Simulation summary

CsUTaS6 [P312] | r2SCAN+rVV10 | volume 31.6 Å³/atom
HgRuBr6 [C2/m] | DFT-HSE06 | theoretical band gap 1.46 eV